Simulation summary

r2SCAN+D3(BJ) predicts that substitutional Cr on the Ga site in 2H β-GaSe (1 out of 16) has a lattice parameter along the a axis of 3.768 Å, a unit cell dimension c of 15.98 Å, a doped-site bond distance d_avg, averaged over the 4 nearest neighbours of 2.447 Å and a ΔV_atom/V_atom of -0.167 %.
LDA predicts that a (100) film of FeSb2O6 (about 9 Å thick, with Se for the outermost O) has an electron affinity (EA) of 5.4 eV.
HSE12 predicts that the (100) surface of Pt5Ag6 (space group C2/m) (9.1 Å film) (remark: doubtful: it includes the strain energy of another functional's geometry) has a surface energy of 1.5 J/m².
PBEsol predicts that Hf3Ru4Al (space group Pmmm) has a Debye temperature from elastic constants of 376.9 K.